DFT results

HSE06 hybrid DFT run on Ti4Eu3BaO10 (#139) (remark: doubtful: it includes the strain energy of another functional's geometry) finished: formation energy referenced to the P4/mmm phases of Ba2Ti2O5 and Eu2Ti2O5 = 18.81 meV per atom